Task: estimate the BLYP result for cubic Lu$_2$NiZn (#225).
Answer: theoretical E$_{gap}$ 0.00 eV

Q: What does HISS+SOC give for rhombohedral CsNa$_2$Au$_3$Bi$_2$ (#166) (remark: doubtful: the gap is so narrow that the bands may be crossed or inverted)?
A: The theoretical E$_{gap}$ is 0.05 eV.